Simulation summary

Hf3MnIr2 (space group P4/mmm), (110) surface, 4.6 Å film by PBEsol+SOC => net moment 0.37 μB per atom
FeCuAl (100) (space group P4/nmm), slab thickness = 5.8 Å by DFT-HSE06 => net moment 0.96 μB per atom
CaNbPd6 (space group P4/mmm), Mg dopant on a Ca site, substituted fraction x = 1/4 by DFT-r2SCAN => lattice constant a 3.983 Å, lattice constant c 8.018 Å, mean distance from the doped site to its 12 nearest neighbours 2.838 Å, change in volume per atom -1.346 %
Hf4GeC2S (space group P-6m2), neutral Hf interstitial, cell size N_atoms = 32 by DFT-r2SCAN => density of states within about 0.4 eV of the Fermi level 0.334 states/eV per atom
MgCuSnS4 (space group Imma), Zn dopant on a Mg site, substituted fraction x = 1/4 by MACE-MPA-0 (machine-learned potential) => substitution energy 1.41 eV
KMnTe2 (100) (space group I-4m2), slab thickness = 6.4 Å by DFT-PBEsol => density of states within about 0.2 eV of the Fermi level 0.409 states/eV per atom, largest spin moment on one atom 4.197 μB
ordered Hf1.5Zr0.5CS (space group P3m1), Nb dopant on a Zr site, substituted fraction x = 1/4 by v2-sregTM => density of states within about 0.4 eV of the Fermi level 0.254 states/eV per atom
ScAs, (001) film, about 14 Å thick by WC => density of states within about 0.2 eV of the Fermi level 0.135 states/eV per atom
La2Rh2Au (space group P4/mbm), neutral La antisite on the Au site, supercell size: 30 atoms, reference: pure elements by DFT-HSE06 (remark: doubtful: it includes the strain energy of another functional's geometry) => defect formation energy 0.79 eV
Ag4GaSn (space group C2/m), neutral Sn interstitial, cell size N_atoms = 24 by HISS => density of states within about 0.4 eV of the Fermi level 0.231 states/eV per atom
Nb8Mo (space group I4/mmm) by PET-MAD-S 1.6 (machine-learned potential) => lowest optical phonon at the zone centre (negative if imaginary) 87.33 cm⁻¹
Sc4IrNiCu2 (space group R-3m), neutral Sc antisite on the Cu site, supercell size: 32 atoms, reference: pure elements by DFT-HSE06 (remark: doubtful: it includes the strain energy of another functional's geometry) => defect formation energy 1.64 eV